Relaxed structures from a DFT study of these cases:
- a 2-atom Mg cluster on α-cristobalite SiO2(101) with 4.9 F per nm²
- a single Mg adatom on α-cristobalite SiO2(101) with 4.9 F per nm²
- a 3-atom Mg cluster on α-cristobalite SiO2(101) with 4.9 F per nm²
- a 4-atom Mg cluster on α-cristobalite SiO2(101) with 4.9 F per nm²
- a 5-atom Mg cluster on α-cristobalite SiO2(101) with 4.9 F per nm²
- a 6-atom Mg cluster on α-cristobalite SiO2(101) with 4.9 F per nm²

They can include metastable forms and reference structures, such as a clean host or a free molecule. Learned potentials proposed many of the starting structures, and made any amorphous part.

A slab (F8H8Mg6O56Si32), relaxed in r2SCAN+rVV10 with the first 40 atoms held:
110
Lattice="12.8567 0 0 -2.0524 12.6918 0 0 0 26.7" pbc="T T F"
H 7.08 2.814 2
H 3.353 5.987 2
H -0.375 9.16 2
H 8.755 12.333 2
H 1.73 0.184 2.474
H 10.859 3.357 2.474
H 7.132 6.53 2.474
H 3.405 9.703 2.474
O 5.86 1.102 3.332
O 2.133 4.275 3.332
O 11.262 7.448 3.332
O 7.535 10.621 3.332
Si 6.589 2.542 3.355
Si 2.862 5.715 3.355
Si -0.866 8.888 3.355
Si 8.264 12.061 3.355
Si 2.254 0.294 3.843
O 9.267 0.518 3.774
Si 11.383 3.467 3.843
O 5.539 3.691 3.774
Si 7.656 6.64 3.843
O 1.812 6.864 3.774
Si 3.929 9.813 3.843
O 10.941 10.037 3.774
O 0 2.816 3.898
O 9.129 5.989 3.898
O 5.402 9.162 3.898
O 1.675 12.335 3.898
Si 5.232 0.017 4.345
O 2.383 1.84 4.29
Si 1.505 3.19 4.345
O 11.512 5.013 4.29
Si 10.634 6.363 4.345
O 7.785 8.186 4.29
Si 6.907 9.536 4.345
O 4.058 11.359 4.29
O 7.806 2.578 4.414
O 4.078 5.75 4.414
O 0.351 8.923 4.414
O 9.48 12.096 4.414
Si 9.104 1.718 4.846
Si 5.376 4.892 4.847
Si 1.649 8.065 4.848
Si 10.779 11.238 4.847
O 10.408 2.674 4.867
O 6.681 5.846 4.866
O 2.954 9.02 4.866
O -0.774 12.193 4.866
O 5.263 0.65 5.832
O 1.532 3.818 5.834
O 10.66 6.992 5.834
O 6.938 10.171 5.831
O 8.898 1.122 6.33
O 5.172 4.298 6.332
O 1.45 7.474 6.335
O 10.58 10.643 6.332
Si 4.7 0.371 7.317
O 0.228 2.114 7.321
Si 0.978 3.545 7.324
O 9.367 5.281 7.322
Si 10.105 6.718 7.323
O 5.644 8.446 7.296
Si 6.377 9.886 7.316
O 1.909 11.624 7.3
O 3.653 1.525 7.729
O -0.068 4.704 7.73
O 9.059 7.875 7.733
O 5.327 11.039 7.729
Si 9.505 1.272 7.822
Si 5.782 4.447 7.824
Si 2.058 7.627 7.827
Si -1.673 10.8 7.826
O 10.977 0.614 7.89
O 7.255 3.79 7.887
O 3.531 6.972 7.894
O -0.201 10.143 7.9
O 9.652 2.826 8.239
O 5.926 6.001 8.243
O 2.2 9.181 8.244
O -1.528 12.354 8.238
Si 12.484 0.994 8.31
Si 8.761 4.163 8.311
Si 5.042 7.341 8.304
Si 1.309 10.518 8.306
O 5.912 0.404 8.383
O 2.191 3.579 8.386
O 11.32 6.757 8.384
O 7.585 9.925 8.385
O 8.52 0.496 8.832
Si 3.495 2.728 8.799
O 4.806 3.658 8.83
Si -0.231 5.911 8.791
O 1.072 6.846 8.832
Si 8.892 9.08 8.796
O 10.188 10.031 8.83
Si 5.165 12.246 8.791
F 12.515 1.561 9.777
F 8.8 4.725 9.779
F 5.106 7.947 9.757
F 1.377 11.116 9.762
F 3.287 2.122 10.229
F -0.449 5.299 10.225
F 8.682 8.492 10.234
F 4.956 11.654 10.228
Mg 3.544 5.591 12.058
Mg -0.76 9.172 12.074
Mg 2.417 8.623 12.603
Mg 0.577 6.398 13.007
Mg 3.087 6.635 14.964
Mg 0.368 8.888 14.969

A slab (F8H8Mg6O56Si32), relaxed in r2SCAN+rVV10 with the first 40 atoms held:
110
Lattice="12.8567 0 0 -2.0524 12.6918 0 0 0 26.7" pbc="T T F"
H 7.08 2.814 2
H 3.353 5.987 2
H -0.375 9.16 2
H 8.755 12.333 2
H 1.73 0.184 2.474
H 10.859 3.357 2.474
H 7.132 6.53 2.474
H 3.405 9.703 2.474
O 5.86 1.102 3.332
O 2.133 4.275 3.332
O 11.262 7.448 3.332
O 7.535 10.621 3.332
Si 6.589 2.542 3.355
Si 2.862 5.715 3.355
Si -0.866 8.888 3.355
Si 8.264 12.061 3.355
Si 2.254 0.294 3.843
O 9.267 0.518 3.774
Si 11.383 3.467 3.843
O 5.539 3.691 3.774
Si 7.656 6.64 3.843
O 1.812 6.864 3.774
Si 3.929 9.813 3.843
O 10.941 10.037 3.774
O 0 2.816 3.898
O 9.129 5.989 3.898
O 5.402 9.162 3.898
O 1.675 12.335 3.898
Si 5.232 0.017 4.345
O 2.383 1.84 4.29
Si 1.505 3.19 4.345
O 11.512 5.013 4.29
Si 10.634 6.363 4.345
O 7.785 8.186 4.29
Si 6.907 9.536 4.345
O 4.058 11.359 4.29
O 7.806 2.578 4.414
O 4.078 5.75 4.414
O 0.351 8.923 4.414
O 9.48 12.096 4.414
Si 9.105 1.719 4.843
Si 5.376 4.892 4.846
Si 1.649 8.065 4.845
Si 10.778 11.238 4.846
O 10.406 2.676 4.865
O 6.68 5.846 4.864
O 2.953 9.019 4.864
O -0.775 12.192 4.863
O 5.258 0.644 5.833
O 1.532 3.823 5.831
O 10.667 6.998 5.83
O 6.933 10.159 5.835
O 8.906 1.123 6.327
O 5.177 4.302 6.333
O 1.447 7.471 6.33
O 10.575 10.647 6.332
Si 4.697 0.371 7.321
O 0.232 2.106 7.303
Si 0.973 3.542 7.316
O 9.346 5.293 7.293
Si 10.101 6.726 7.313
O 5.627 8.456 7.327
Si 6.373 9.89 7.324
O 1.901 11.629 7.318
O 3.655 1.532 7.727
O -0.076 4.698 7.726
O 9.058 7.881 7.725
O 5.33 11.05 7.728
Si 9.51 1.272 7.819
Si 5.764 4.457 7.831
Si 2.046 7.626 7.824
Si -1.677 10.8 7.824
O 10.981 0.623 7.905
O 7.24 3.801 7.914
O 3.515 6.964 7.905
O -0.209 10.136 7.897
O 9.651 2.837 8.217
O 5.915 6.008 8.249
O 2.19 9.178 8.241
O -1.53 12.352 8.242
Si 12.493 0.999 8.311
Si 8.758 4.164 8.268
Si 5.022 7.344 8.321
Si 1.299 10.514 8.312
O 5.908 0.407 8.385
O 2.179 3.582 8.383
O 11.301 6.74 8.388
O 7.585 9.928 8.388
O 8.516 0.506 8.821
Si 3.483 2.731 8.796
O 4.779 3.68 8.834
Si -0.239 5.902 8.789
O 1.054 6.853 8.828
Si 8.893 9.084 8.794
O 10.194 10.025 8.832
Si 5.163 12.254 8.792
F 12.555 1.59 9.764
F 8.856 4.751 9.753
F 5.063 7.911 9.784
F 1.342 11.082 9.775
F 3.261 2.132 10.225
F -0.451 5.31 10.224
F 8.691 8.477 10.223
F 4.964 11.657 10.227
Mg 9.006 3.798 11.928
Mg 9.703 0.746 12.392
Mg 6.423 2.071 12.366
Mg 11.641 2.911 13.53
Mg 6.511 4.961 13.489
Mg 8.578 2.69 14.558

A slab (F8H8Mg6O56Si32), relaxed in r2SCAN+rVV10 with the first 40 atoms held:
110
Lattice="12.8567 0 0 -2.0524 12.6918 0 0 0 26.7" pbc="T T F"
H 7.08 2.814 2
H 3.353 5.987 2
H -0.375 9.16 2
H 8.755 12.333 2
H 1.73 0.184 2.474
H 10.859 3.357 2.474
H 7.132 6.53 2.474
H 3.405 9.703 2.474
O 5.86 1.102 3.332
O 2.133 4.275 3.332
O 11.262 7.448 3.332
O 7.535 10.621 3.332
Si 6.589 2.542 3.355
Si 2.862 5.715 3.355
Si -0.866 8.888 3.355
Si 8.264 12.061 3.355
Si 2.254 0.294 3.843
O 9.267 0.518 3.774
Si 11.383 3.467 3.843
O 5.539 3.691 3.774
Si 7.656 6.64 3.843
O 1.812 6.864 3.774
Si 3.929 9.813 3.843
O 10.941 10.037 3.774
O 0 2.816 3.898
O 9.129 5.989 3.898
O 5.402 9.162 3.898
O 1.675 12.335 3.898
Si 5.232 0.017 4.345
O 2.383 1.84 4.29
Si 1.505 3.19 4.345
O 11.512 5.013 4.29
Si 10.634 6.363 4.345
O 7.785 8.186 4.29
Si 6.907 9.536 4.345
O 4.058 11.359 4.29
O 7.806 2.578 4.414
O 4.078 5.75 4.414
O 0.351 8.923 4.414
O 9.48 12.096 4.414
Si 9.104 1.719 4.846
Si 5.376 4.892 4.845
Si 1.65 8.065 4.847
Si 10.779 11.238 4.847
O 10.408 2.674 4.866
O 6.68 5.847 4.866
O 2.954 9.02 4.866
O -0.774 12.193 4.866
O 5.259 0.652 5.831
O 1.54 3.818 5.833
O 10.66 6.991 5.834
O 6.935 10.165 5.834
O 8.899 1.125 6.33
O 5.169 4.296 6.329
O 1.451 7.476 6.334
O 10.579 10.646 6.334
Si 4.691 0.364 7.313
O 0.218 2.102 7.295
Si 0.966 3.535 7.314
O 9.34 5.279 7.302
Si 10.091 6.71 7.318
O 5.624 8.448 7.3
Si 6.37 9.883 7.319
O 1.9 11.618 7.287
O 3.645 1.518 7.733
O -0.082 4.695 7.71
O 9.051 7.871 7.73
O 5.325 11.04 7.732
Si 9.496 1.279 7.825
Si 5.767 4.446 7.824
Si 2.043 7.626 7.833
Si -1.683 10.8 7.832
O 10.965 0.618 7.909
O 7.236 3.784 7.906
O 3.514 6.968 7.917
O -0.212 10.145 7.916
O 9.639 2.833 8.241
O 5.915 5.999 8.239
O -1.542 12.354 8.247
Si 12.477 0.999 8.306
Si 8.746 4.168 8.306
Si 5.03 7.338 8.305
O 2.186 9.179 8.252
Si 1.302 10.521 8.307
O 5.898 0.396 8.383
O 2.165 3.564 8.392
O 11.296 6.734 8.389
O 7.573 9.913 8.392
O 8.504 0.507 8.83
Si 3.479 2.724 8.796
O 4.775 3.675 8.828
Si -0.248 5.891 8.782
O 1.052 6.836 8.823
Si 8.887 9.074 8.796
O 10.179 10.027 8.832
Si 5.156 12.248 8.79
F 12.53 1.589 9.762
F 8.796 4.749 9.766
F 5.104 7.922 9.766
F 1.385 11.14 9.751
F 3.282 2.137 10.235
F -0.446 5.269 10.209
F 8.682 8.477 10.232
F 4.945 11.662 10.23
Mg -0.024 8.773 12.349
Mg 3.112 9.055 12.519
Mg 1.789 6.242 12.587
Mg 6.23 9.207 12.978
Mg 4.538 6.849 14.241
Mg 1.587 7.952 14.913

A slab (F8H8Mg6O56Si32), relaxed in r2SCAN+rVV10 with the first 40 atoms held:
110
Lattice="12.8567 0 0 -2.0524 12.6918 0 0 0 26.7" pbc="T T F"
H 7.08 2.814 2
H 3.353 5.987 2
H -0.375 9.16 2
H 8.755 12.333 2
H 1.73 0.184 2.474
H 10.859 3.357 2.474
H 7.132 6.53 2.474
H 3.405 9.703 2.474
O 5.86 1.102 3.332
O 2.133 4.275 3.332
O 11.262 7.448 3.332
O 7.535 10.621 3.332
Si 6.589 2.542 3.355
Si 2.862 5.715 3.355
Si -0.866 8.888 3.355
Si 8.264 12.061 3.355
Si 2.254 0.294 3.843
O 9.267 0.518 3.774
Si 11.383 3.467 3.843
O 5.539 3.691 3.774
Si 7.656 6.64 3.843
O 1.812 6.864 3.774
Si 3.929 9.813 3.843
O 10.941 10.037 3.774
O 0 2.816 3.898
O 9.129 5.989 3.898
O 5.402 9.162 3.898
O 1.675 12.335 3.898
Si 5.232 0.017 4.345
O 2.383 1.84 4.29
Si 1.505 3.19 4.345
O 11.512 5.013 4.29
Si 10.634 6.363 4.345
O 7.785 8.186 4.29
Si 6.907 9.536 4.345
O 4.058 11.359 4.29
O 7.806 2.578 4.414
O 4.078 5.75 4.414
O 0.351 8.923 4.414
O 9.48 12.096 4.414
Si 9.104 1.719 4.846
Si 5.376 4.892 4.846
Si 1.65 8.065 4.844
Si 10.778 11.238 4.847
O 10.408 2.673 4.866
O 6.68 5.846 4.866
O 2.953 9.02 4.865
O -0.774 12.193 4.865
O 5.262 0.65 5.832
O 1.531 3.814 5.836
O 10.659 6.987 5.836
O 6.947 10.171 5.83
O 8.898 1.125 6.331
O 5.172 4.302 6.333
O 1.448 7.472 6.328
O 10.581 10.644 6.333
Si 4.692 0.366 7.314
O 0.223 2.106 7.318
Si 0.97 3.54 7.324
O 9.363 5.273 7.321
Si 10.104 6.71 7.325
O 5.64 8.439 7.27
Si 6.378 9.878 7.309
O 1.893 11.623 7.286
O 3.652 1.524 7.731
O -0.076 4.698 7.73
O 9.056 7.868 7.734
O 5.322 11.029 7.714
Si 9.5 1.271 7.826
Si 5.776 4.448 7.826
Si 2.05 7.622 7.821
Si -1.682 10.798 7.83
O 10.97 0.612 7.899
O 7.246 3.789 7.894
O 3.525 6.969 7.892
O -0.211 10.138 7.915
O 5.921 6.003 8.247
O 2.196 9.179 8.233
O -1.536 12.351 8.245
Si 12.478 0.994 8.315
O 9.64 2.822 8.251
Si 8.754 4.163 8.316
Si 5.037 7.343 8.285
Si 1.305 10.514 8.296
O 5.9 0.385 8.385
O 2.182 3.573 8.388
O 11.315 6.751 8.389
O 7.573 9.909 8.39
O 8.509 0.487 8.826
Si 3.488 2.727 8.8
O 4.791 3.669 8.831
Si -0.237 5.9 8.8
O 1.065 6.842 8.821
Si 8.888 9.07 8.8
O 10.179 10.027 8.831
Si 5.159 12.232 8.778
F 5.103 7.965 9.733
F 12.515 1.564 9.778
F 8.79 4.734 9.779
F 1.388 11.114 9.752
F 3.287 2.128 10.232
F -0.442 5.302 10.231
F 8.682 8.482 10.237
F 4.952 11.624 10.213
Mg 2.112 7.908 12.08
Mg 4.494 5.942 12.425
Mg -0.288 9.863 12.381
Mg 5.127 8.877 13.226
Mg 2.447 11.031 13.297
Mg 5.397 11.952 13.415

A slab (F8H8Mg6O56Si32), relaxed in r2SCAN+rVV10 with the first 40 atoms held:
110
Lattice="12.8567 0 0 -2.0524 12.6918 0 0 0 26.7" pbc="T T F"
H 7.08 2.814 2
H 3.353 5.987 2
H -0.375 9.16 2
H 8.755 12.333 2
H 1.73 0.184 2.474
H 10.859 3.357 2.474
H 7.132 6.53 2.474
H 3.405 9.703 2.474
O 5.86 1.102 3.332
O 2.133 4.275 3.332
O 11.262 7.448 3.332
O 7.535 10.621 3.332
Si 6.589 2.542 3.355
Si 2.862 5.715 3.355
Si -0.866 8.888 3.355
Si 8.264 12.061 3.355
Si 2.254 0.294 3.843
O 9.267 0.518 3.774
Si 11.383 3.467 3.843
O 5.539 3.691 3.774
Si 7.656 6.64 3.843
O 1.812 6.864 3.774
Si 3.929 9.813 3.843
O 10.941 10.037 3.774
O 0 2.816 3.898
O 9.129 5.989 3.898
O 5.402 9.162 3.898
O 1.675 12.335 3.898
Si 5.232 0.017 4.345
O 2.383 1.84 4.29
Si 1.505 3.19 4.345
O 11.512 5.013 4.29
Si 10.634 6.363 4.345
O 7.785 8.186 4.29
Si 6.907 9.536 4.345
O 4.058 11.359 4.29
O 7.806 2.578 4.414
O 4.078 5.75 4.414
O 0.351 8.923 4.414
O 9.48 12.096 4.414
Si 9.103 1.719 4.846
Si 5.376 4.892 4.846
Si 1.649 8.065 4.845
Si 10.778 11.238 4.847
O 10.408 2.673 4.866
O 6.68 5.847 4.866
O 2.953 9.02 4.865
O -0.774 12.193 4.865
O 5.263 0.653 5.83
O 1.53 3.815 5.835
O 10.66 6.989 5.835
O 6.948 10.17 5.83
O 8.899 1.125 6.332
O 5.172 4.303 6.332
O 1.449 7.474 6.33
O 10.581 10.645 6.333
Si 4.692 0.372 7.312
O 0.22 2.115 7.326
Si 0.97 3.547 7.325
O 9.361 5.282 7.326
Si 10.104 6.718 7.325
O 5.639 8.447 7.28
Si 6.379 9.884 7.31
O 1.893 11.63 7.285
O 3.652 1.531 7.725
O -0.07 4.71 7.73
O 9.059 7.879 7.729
O 5.326 11.04 7.709
Si 9.5 1.276 7.826
Si 5.777 4.451 7.825
Si 2.051 7.63 7.823
Si -1.681 10.802 7.83
O 10.97 0.615 7.901
O 7.248 3.793 7.893
O 3.523 6.974 7.896
O -0.21 10.143 7.915
O 9.642 2.828 8.246
O 5.92 6.006 8.244
O 2.199 9.188 8.23
O -1.535 12.357 8.24
Si 12.478 0.997 8.317
Si 8.755 4.167 8.317
Si 5.036 7.346 8.29
Si 1.305 10.521 8.295
O 5.901 0.393 8.382
O 2.184 3.581 8.387
O 11.315 6.759 8.388
O 7.575 9.918 8.391
O 8.509 0.495 8.828
Si 3.489 2.732 8.796
O 4.794 3.671 8.831
Si -0.236 5.911 8.8
O 1.063 6.858 8.827
Si 8.889 9.078 8.799
O 10.181 10.033 8.834
Si 5.159 12.24 8.774
F 5.101 7.959 9.741
F 1.388 11.124 9.749
F 12.516 1.56 9.784
F 8.79 4.732 9.782
F 3.287 2.126 10.227
F -0.443 5.314 10.232
F 8.683 8.483 10.233
F 4.948 11.626 10.206
Mg 2.175 8.102 12.163
Mg 4.127 5.659 12.284
Mg 0.249 10.5 12.732
Mg 5.414 8.386 13.085
Mg 6.371 11.341 13.212
Mg 3.272 11.049 13.371

A slab (F8H8Mg6O56Si32), relaxed in r2SCAN+rVV10 with the first 40 atoms held:
110
Lattice="12.8567 0 0 -2.0524 12.6918 0 0 0 26.7" pbc="T T F"
H 7.08 2.814 2
H 3.353 5.987 2
H -0.375 9.16 2
H 8.755 12.333 2
H 1.73 0.184 2.474
H 10.859 3.357 2.474
H 7.132 6.53 2.474
H 3.405 9.703 2.474
O 5.86 1.102 3.332
O 2.133 4.275 3.332
O 11.262 7.448 3.332
O 7.535 10.621 3.332
Si 6.589 2.542 3.355
Si 2.862 5.715 3.355
Si -0.866 8.888 3.355
Si 8.264 12.061 3.355
Si 2.254 0.294 3.843
O 9.267 0.518 3.774
Si 11.383 3.467 3.843
O 5.539 3.691 3.774
Si 7.656 6.64 3.843
O 1.812 6.864 3.774
Si 3.929 9.813 3.843
O 10.941 10.037 3.774
O 0 2.816 3.898
O 9.129 5.989 3.898
O 5.402 9.162 3.898
O 1.675 12.335 3.898
Si 5.232 0.017 4.345
O 2.383 1.84 4.29
Si 1.505 3.19 4.345
O 11.512 5.013 4.29
Si 10.634 6.363 4.345
O 7.785 8.186 4.29
Si 6.907 9.536 4.345
O 4.058 11.359 4.29
O 7.806 2.578 4.414
O 4.078 5.75 4.414
O 0.351 8.923 4.414
O 9.48 12.096 4.414
Si 9.103 1.719 4.845
Si 5.376 4.892 4.845
Si 1.65 8.065 4.846
Si 10.779 11.238 4.846
O 10.407 2.673 4.865
O 6.68 5.846 4.865
O 2.953 9.019 4.864
O -0.775 12.193 4.864
O 5.264 0.647 5.833
O 1.532 3.814 5.836
O 10.661 6.987 5.836
O 6.939 10.167 5.832
O 8.897 1.124 6.329
O 5.171 4.301 6.331
O 1.449 7.478 6.334
O 10.579 10.645 6.331
Si 4.692 0.353 7.312
O 0.218 2.099 7.306
Si 0.971 3.53 7.321
O 9.362 5.266 7.311
Si 10.101 6.704 7.321
O 5.64 8.428 7.279
Si 6.372 9.87 7.312
O 1.901 11.607 7.277
O 3.643 1.504 7.727
O -0.074 4.687 7.733
O 9.055 7.859 7.734
O 5.319 11.019 7.728
Si 9.495 1.266 7.824
Si 5.772 4.44 7.825
Si 2.05 7.624 7.83
Si -1.683 10.796 7.827
O 10.966 0.607 7.9
O 7.246 3.786 7.894
O 3.522 6.971 7.902
O -0.212 10.139 7.907
O -1.541 12.349 8.248
Si 12.475 0.99 8.308
O 9.638 2.817 8.251
Si 8.754 4.158 8.309
O 5.912 5.991 8.257
Si 5.036 7.337 8.301
O 2.187 9.175 8.257
Si 1.301 10.516 8.301
O 5.897 0.376 8.386
O 2.179 3.555 8.388
O 11.309 6.735 8.389
O 7.573 9.902 8.389
O 8.505 0.483 8.823
Si 3.486 2.708 8.795
O 4.794 3.641 8.821
Si -0.236 5.895 8.791
O 1.064 6.835 8.824
Si 8.886 9.065 8.796
O 10.176 10.023 8.824
Si 5.155 12.226 8.788
F 5.11 7.963 9.744
F 1.378 11.138 9.745
F 12.514 1.573 9.768
F 8.798 4.735 9.771
F 3.287 2.103 10.227
F -0.442 5.289 10.228
F 8.685 8.477 10.234
F 4.956 11.635 10.226
Mg 3.621 5.546 12.068
Mg -0.687 9.138 12.052
Mg 2.501 8.588 12.518
Mg 0.665 6.383 12.935
Mg 3.148 6.671 14.903
Mg 0.499 8.875 14.887

A slab (F8H8Mg6O56Si32), relaxed in r2SCAN+rVV10 with the first 40 atoms held:
110
Lattice="12.8567 0 0 -2.0524 12.6918 0 0 0 26.7" pbc="T T F"
H 7.08 2.814 2
H 3.353 5.987 2
H -0.375 9.16 2
H 8.755 12.333 2
H 1.73 0.184 2.474
H 10.859 3.357 2.474
H 7.132 6.53 2.474
H 3.405 9.703 2.474
O 5.86 1.102 3.332
O 2.133 4.275 3.332
O 11.262 7.448 3.332
O 7.535 10.621 3.332
Si 6.589 2.542 3.355
Si 2.862 5.715 3.355
Si -0.866 8.888 3.355
Si 8.264 12.061 3.355
Si 2.254 0.294 3.843
O 9.267 0.518 3.774
Si 11.383 3.467 3.843
O 5.539 3.691 3.774
Si 7.656 6.64 3.843
O 1.812 6.864 3.774
Si 3.929 9.813 3.843
O 10.941 10.037 3.774
O 0 2.816 3.898
O 9.129 5.989 3.898
O 5.402 9.162 3.898
O 1.675 12.335 3.898
Si 5.232 0.017 4.345
O 2.383 1.84 4.29
Si 1.505 3.19 4.345
O 11.512 5.013 4.29
Si 10.634 6.363 4.345
O 7.785 8.186 4.29
Si 6.907 9.536 4.345
O 4.058 11.359 4.29
O 7.806 2.578 4.414
O 4.078 5.75 4.414
O 0.351 8.923 4.414
O 9.48 12.096 4.414
Si 9.103 1.718 4.847
Si 5.376 4.891 4.846
Si 1.649 8.064 4.846
Si 10.779 11.238 4.845
O 10.408 2.673 4.866
O 6.68 5.846 4.866
O 2.953 9.019 4.865
O -0.774 12.193 4.865
O 5.269 0.655 5.83
O 1.535 3.824 5.832
O 10.662 6.988 5.835
O 6.931 10.162 5.835
O 8.901 1.125 6.332
O 5.17 4.296 6.331
O 1.445 7.473 6.332
O 10.583 10.648 6.332
Si 4.706 0.361 7.312
O 0.224 2.106 7.287
Si 0.969 3.541 7.315
O 9.358 5.277 7.316
Si 10.104 6.71 7.323
O 5.636 8.446 7.319
Si 6.375 9.884 7.324
O 1.921 11.612 7.276
O 3.651 1.509 7.727
O -0.072 4.698 7.732
O 9.055 7.868 7.727
O 5.33 11.04 7.736
Si 9.502 1.276 7.827
Si 5.775 4.443 7.824
Si 2.051 7.619 7.825
Si -1.67 10.801 7.825
O 10.974 0.619 7.898
O 7.246 3.785 7.893
O 3.522 6.959 7.89
O -0.196 10.15 7.899
O 9.648 2.83 8.242
O 5.917 5.995 8.245
O 2.199 9.174 8.241
O -1.531 12.357 8.239
Si 12.484 1.001 8.297
Si 8.754 4.164 8.311
Si 5.029 7.333 8.312
Si 1.32 10.516 8.293
O 5.909 0.396 8.385
O 2.18 3.562 8.383
O 11.315 6.747 8.387
O 7.59 9.921 8.384
O 8.513 0.503 8.832
Si 3.487 2.716 8.787
O 4.787 3.661 8.828
Si -0.236 5.901 8.801
O 1.069 6.838 8.831
Si 8.896 9.073 8.789
O 10.199 10.013 8.82
Si 5.165 12.244 8.8
F 12.552 1.607 9.75
F 1.401 11.136 9.74
F 8.789 4.736 9.775
F 5.066 7.903 9.776
F 3.278 2.12 10.225
F -0.441 5.298 10.232
F 8.693 8.476 10.226
F 4.953 11.657 10.237
Mg -1.001 9.14 12.123
Mg -0.68 12.314 12.153
Mg 9.085 11.562 12.287
Mg 1.405 10.409 13.672
Mg 12.171 1.311 13.922
Mg -1.65 11.031 14.568

A slab (F8H8Mg6O56Si32), relaxed in PBEsol with the first 40 atoms held:
110
Lattice="12.8567 0 0 -2.0524 12.6918 0 0 0 26.7" pbc="T T F"
H 7.08 2.814 2
H 3.353 5.987 2
H -0.375 9.16 2
H 8.755 12.333 2
H 1.73 0.184 2.474
H 10.859 3.357 2.474
H 7.132 6.53 2.474
H 3.405 9.703 2.474
O 5.86 1.102 3.332
O 2.133 4.275 3.332
O 11.262 7.448 3.332
O 7.535 10.621 3.332
Si 6.589 2.542 3.355
Si 2.862 5.715 3.355
Si -0.866 8.888 3.355
Si 8.264 12.061 3.355
Si 2.254 0.294 3.843
O 9.267 0.518 3.774
Si 11.383 3.467 3.843
O 5.539 3.691 3.774
Si 7.656 6.64 3.843
O 1.812 6.864 3.774
Si 3.929 9.813 3.843
O 10.941 10.037 3.774
O 0 2.816 3.898
O 9.129 5.989 3.898
O 5.402 9.162 3.898
O 1.675 12.335 3.898
Si 5.232 0.017 4.345
O 2.383 1.84 4.29
Si 1.505 3.19 4.345
O 11.512 5.013 4.29
Si 10.634 6.363 4.345
O 7.785 8.186 4.29
Si 6.907 9.536 4.345
O 4.058 11.359 4.29
O 7.806 2.578 4.414
O 4.078 5.75 4.414
O 0.351 8.923 4.414
O 9.48 12.096 4.414
Si 9.107 1.718 4.857
O 10.414 2.675 4.883
Si 5.379 4.891 4.858
O 6.686 5.848 4.882
Si 1.652 8.064 4.858
O 2.96 9.022 4.882
Si 10.781 11.237 4.859
O -0.768 12.194 4.882
O 5.263 0.638 5.847
O 1.533 3.812 5.846
O 10.662 6.984 5.846
O 6.939 10.162 5.845
O 8.902 1.131 6.354
O 5.176 4.305 6.355
O 1.45 7.477 6.354
O 10.58 10.65 6.355
Si 4.706 0.375 7.346
Si 0.982 3.55 7.348
Si 10.115 6.721 7.349
O 5.638 8.451 7.343
Si 6.388 9.889 7.344
O 0.229 2.115 7.36
O 9.365 5.285 7.364
O 1.899 11.632 7.354
O -0.065 4.717 7.749
O 3.663 1.544 7.752
O 9.066 7.888 7.752
O 5.333 11.049 7.753
O 10.983 0.605 7.923
Si 9.514 1.284 7.852
O 7.258 3.78 7.921
Si 5.787 4.456 7.854
O 3.532 6.956 7.923
Si 2.06 7.63 7.854
O -0.203 10.126 7.936
Si -1.671 10.806 7.857
O 9.671 2.837 8.284
O 5.949 6.011 8.285
O 2.222 9.187 8.278
O -1.508 12.362 8.279
O 5.918 0.414 8.42
Si 12.487 0.998 8.363
O 2.198 3.6 8.416
Si 8.762 4.168 8.365
O 11.329 6.776 8.418
Si 5.039 7.341 8.353
O 7.594 9.938 8.422
Si 1.306 10.514 8.359
Si 3.5 2.74 8.836
Si -0.227 5.911 8.837
Si 8.903 9.082 8.837
Si 5.176 12.252 8.826
O 8.53 0.511 8.875
O 4.808 3.685 8.881
O 1.08 6.858 8.879
O 10.197 10.043 8.882
F 12.515 1.554 9.84
F 8.786 4.724 9.842
F 5.084 7.922 9.826
F 1.356 11.084 9.837
F 3.288 2.14 10.276
F -0.444 5.308 10.274
F 8.69 8.489 10.279
F 4.968 11.66 10.276
Mg 2.097 7.884 12.268
Mg -0.328 9.821 12.59
Mg 4.446 5.875 12.661
Mg 5.031 8.766 13.623
Mg 5.303 11.849 13.6
Mg 2.362 10.898 13.707
